DFT results

1. In3 N8 Sc4 Y1 (space group C2/m), neutral point defect V_N (next to 2 In and 4 Sc), 32-atom simulation cell: r²SCAN average outward displacement of the defect's nearest neighbors 0.043 Å, largest displacement magnitude among host-lattice atoms 0.154 Å
2. Ge3 Se2 Sn3 Te4 (space group P1), neutral point defect V_Te (site 3 of 4), 24-atom simulation cell: r²SCAN+rVV10 average outward displacement of the defect's nearest neighbors -0.120 Å, largest displacement magnitude among host-lattice atoms 0.827 Å
3. Ca1 Mg3 O4 (space group Pmmm), neutral point defect V_O (site 2 of 3), 32-atom simulation cell: HSE average outward displacement of the defect's nearest neighbors 0.037 Å, largest displacement magnitude among host-lattice atoms 0.043 Å
4. Mg4PbP2As2 (space group P4/mmm), neutral Pb vacancy, 36-atom cell: r²SCAN average outward displacement of the defect's nearest neighbors 0.149 Å, largest displacement magnitude among host-lattice atoms 0.301 Å
5. Ag1 Ba1 Pd1 Sb2 (space group P4/nmm), neutral point defect Sb_Ag, 30-atom simulation cell: r²SCAN average outward displacement of the defect's nearest neighbors 0.153 Å, largest displacement magnitude among host-lattice atoms 0.165 Å
6. L21 ScNi2Ga, neutral point defect V_Sc, 32-atom simulation cell: r²SCAN average outward displacement of the defect's nearest neighbors -0.231 Å, largest displacement magnitude among host-lattice atoms 0.231 Å
7. Ba1 La2 Te4 (space group Cmcm), neutral point defect V_Te (next to 2 Ba and 2 La), 28-atom simulation cell: r²SCAN average outward displacement of the defect's nearest neighbors 0.266 Å, largest displacement magnitude among host-lattice atoms 0.333 Å
8. Cs2KRhF6 (space group Fm-3m), neutral Cs vacancy, 40-atom cell: r²SCAN average outward displacement of the defect's nearest neighbors 0.134 Å, largest displacement magnitude among host-lattice atoms 0.176 Å